First-principles data

At the DFT-PBE level, TiCrAlC [P-3m1] (P3m1 order with 17% unlike pairs) shows a density of states within about 0.4 eV of the Fermi energy of 0.692 states/eV per atom.

According to DFT-PBEsol, AgAlCu [P3m1, No. 156] has a density of states within about 0.2 eV of the Fermi energy of 0.306 states/eV per atom, a ⟨vF⟩ of 9.171 10⁵ m/s, a modulus of rigidity (Hill average) of 39.35 GPa, a polycrystalline Young's modulus (Hill) of 106.5 GPa, an elastic stiffness coefficient c11 of 176.5 GPa and an elastic stiffness coefficient c12 of 99.52 GPa.

According to DFT-PBE, a sheet of ZrSnS4 has an E_vac − E_CBM of 6.27 eV.

At the rev-vdW-DF2 level, NiRu3 [Pmmm, No. 47] (at a pressure of 2.5 GPa) shows a volume of 13.0 Å3/atom.